Task: estimate the r2SCAN meta-GGA result for Ba3Ag4Sn4 in Immm, #71 (slab: large) (remark: +1.45 eV on another face).
Answer: r2SCAN adsorption energy of H relative to that of S 2.03 eV

Q: What does r2SCAN meta-GGA give for BaPd2Au3 in P6/mmm, #191 (remark: +1.01 eV on another face)?
A: The r2SCAN adsorption energy of H relative to that of S is 1.34 eV.

Task: estimate the r2SCAN meta-GGA result for Hf2Ta2Al3 in P6/mmm, #191 (remark: +2.45 eV and +2.24 eV on other faces).
Answer: r2SCAN adsorption energy of H relative to that of S 1.66 eV

Q: What does r2SCAN meta-GGA give for Li9Ag4 in Fmm2, #42 (remark: +2.37 eV on another face)?
A: The r2SCAN adsorption energy of H relative to that of S is 2.13 eV.